Simulation summary

compound; space group; system; method; remark; result
wurtzite GaN; -; Ca_{Ga}–Sc_{Ga} complex, charge +1, spin 1, about Cs symmetry, nucleus: Ga with 4 N at 1.93 to 1.95 Å, 4.66 Å from the atom with the most spin, mean of 2 alike; HSE06; the sign means little, as η is near 1; "quadrupole coupling eQVzz/h of ⁶⁹Ga 5.11 MHz; field-gradient asymmetry η 0.97"
dissociation of adsorbed Mo(cyclo[CCHCHCHCH])(CO)2(NO) into Mo(CO)2(NO)* and cyclo[CCHCHCHCH]* on Mo(110); -; -; harmonic transition-state theory on rev-vdW-DF2; "this method missed its lab check on barriers; the barrier may be far too high, as the path may not begin at the reactant's lowest pose"; log10 of the backward rate constant in s⁻¹ (300 °C, per site at unit coverages) 1.8
HfSiO4; I4_1/amd; Ti_{Hf}–V_{Hf} complex, net charge -2 e; r2SCAN; such values missed their lab check, which had only other elements; initial-state Hf 4f binding-energy shift from the perfect crystal (one atom 4.3 Å from the defect's centre) -1.09 eV
diamond-cubic Ge; Fd-3m; point defect Au_{Ge}, at the measured lattice, charge -1, atom: Ge with 3 Ge at 2.42 to 2.45 Å and 1 Au at 2.43 Å, 2.4 Å from the defect; HSE06 ΔSCF on r2SCAN geometries; "such values missed their lab check; the ground state's spin is unsure; one k-point can split like atoms by about 0.3 eV"; core-level Ge 2p binding-energy shift (relative to the perfect crystal) -0.77 eV
4H-SiC; -; P_{C}–V_{C} complex, 4H host, C1-symmetric defect of net charge -1; r2SCAN; the structure may be metastable in r2SCAN; "mean distance from P to 3 Si neighbours (for the defect's P) 2.159 Å; net spin moment 0 μB"
reaction AlH3(N(CH3)3)* → AlH3* + N(CH3)3* on Al-terminated θ-CuAl2(001) precovered with 6.2 I per nm²; -; in-plane cell area 1.46 nm²; rev-vdW-DF2; "this method missed its lab check on clean surfaces' barriers; the surface itself rearranges; any barrier to entering the layer is left out; no saddle, and the path may rise further"; energy of the proposed path's top relative to the gas-phase reactant -0.06 eV
beta-Si3N4; P63/m; Mg on Si's site next to Si on N's site, on the N site with 3 Si neighbours at a mean 1.74 Å, net spin 0 μB at charge -1 and 1 μB at charge -2, in a metastable form at charge -1; HSE06; "from an extrapolated curve; such barriers missed their lab check, and real ones can be far lower"; classical capture barrier from the configuration-coordinate curves (electron capture at charge -1) 0.03 eV
amorphous In-Ga mixed oxide with a molar In-to-Ga ratio of 3:1; -; "In atom (bonded to 6 O; 4.00 Å from the defect) at an O vacancy with one H 3.7 Å away (charge -1; as H on metal; the missing O was bonded to 2 In and 1 Ga; the metals nearest to the vacant site are In at 2.0 Å, In at 2.0 Å, In at 3.4 Å, In at 3.4 Å and In at 3.5 Å)"; r2SCAN; "not checked against measurements; a learned potential made the glass; metals trap two of the electrons, and in HSE06 such forms are almost never as stable as charge +1; without the cell's charged background, about 0.2 eV higher per unit of positive charge; with the core hole its sign may differ"; "initial-state In 1s binding-energy shift (relative to its element's mean in the defect-free film) 0.06 eV; initial-state In 1s binding-energy shift (relative to the same atom without the defect) 0.01 eV"
adsorbate-free Si0.5Ge0.5(100)-p(2×2) (buckled dimers); -; etch step XeF2(g) → F (on 1 Si) + XeF (on 1 Ge) (XeF2 breaking its Xe-F bond), simulation cell of 1.22 nm²; HSE06-D3(BJ)//r2SCAN+rVV10; "not checked against measurements; one random arrangement of the alloy"; reaction energy (from the separated reactants to the product) -4.17 eV
Nb4N3; I4/mmm; point defect Si_{N}, most favorable crystallographically distinct site; r2SCAN; not checked against measurements; solution energy (against bulk Si and N2) 5.44 eV
N_O defect in a-Ga-Zn-O (Ga/Zn = 2/1); -; on a threefold-coordinated O site with Ga (1.80, 1.84 Å) and Zn (2.13 Å) neighbors in the pristine host; HSE06; "a learned potential made the glass; not checked against measurements, and a related check on crystals missed; a single hole may be bound too weakly; one site in one model; includes a lasting rearrangement of the glass"; "transition level below conduction band (+1/0) 1.38 eV; transition level below conduction band (0/-1) 1.34 eV; transition level above valence band (+1/0) 1.52 eV; transition level above valence band (0/-1) 1.55 eV"
additional titanium atom in an amorphous Si-rich SiN:H matrix with 13 atomic percent hydrogen; -; +1 charge state, Fermi level at the middle of the gap, averaged over supercells using the most stable site in each; PBEsol on r2SCAN geometries; "not checked against measurements; the glass is a bond-switching model"; "solution energy (against bulk Ti) 0.69 eV; solution energy (against a free Ti atom) -5.13 eV"